* Bi2 Mg1 Ni2 Zr1 in Fdd2, No. 43, point defect Ta_{Zr}, 1-in-4 replacement: MS-B86bl (remark: doubtful: it includes the strain energy of another functional's geometry) energy of substitution 2.1 eV
* Sc2HfIn in P4/mmm, (110) surface, 6.9 Å film: HSE03+SOC work function Φ 3.8 eV
* P1 Pd1 Sr1(11-20) in P63/mmc, No. 194, film 4.1 angstroms in thickness: r2SCAN+SOC (remark: doubtful: it includes the strain energy of another functional's geometry) surface energy per unit area 1.1 J m⁻²
* Mo1 Nb4(101) in I4/m, No. 87, film 8.8 angstroms in thickness: r2SCAN meta-GGA nearest-neighbor distance averaged over all atoms 2.654 angstrom, slab thickness d between the centres of the outermost atoms 7.868 angstrom, shortest interatomic distance d_min 2.541 angstrom
* Mg3Zr4 in I4/mmm, (101) surface, 9.1 Å film: DFT (PBEsol) surface energy per unit area 1.6 J m⁻²
* Al3 Ba1 Cu2 in Cmcm, No. 63, point defect V_{Ba}^{0}, 24-atom simulation cell: HSE06 hybrid DFT density of states within about 0.4 eV of the Fermi energy 0.277 states/eV per atom
* Pd1 Ru4 Ti5(101) in P4/mmm, No. 123, film 9.0 angstroms in thickness: EV93 work function Φ 3.3 eV
* Mg4PtCu in I422, neutral Cu vacancy, 48-atom cell: r2SCAN meta-GGA average outward relaxation of the first-neighbor shell around the defect -0.017 angstrom, max. displacement of host atoms 0.090 angstrom
* Pt1 S6 Zr2 in P-3m1, No. 164, point defect Pt_{Zr}^{0}, 36-atom supercell, referenced to the pure elements: r2SCAN+D3(BJ) formation energy 5.1 eV
* InGa7As8 in Pm: HSE06 hybrid DFT calculated largest eigenvalue gap in the neighborhood of the Fermi level 1.085 eV, calculated ε(lowest unoccupied) − ε(highest occupied) 1.085 eV
* Ba1 Cu1 Sc1 Te3(001) in P21/m, No. 11, film 9.2 angstroms in thickness: HISS+SOC calculated Eg (direct) 1.769 eV
* Co4 Ni3 Pd1 in C2/m, No. 12: PET-OMat-S (machine-learned potential) (remark: without LO-TO splitting) highest optical phonon frequency at Γ 298 cm-1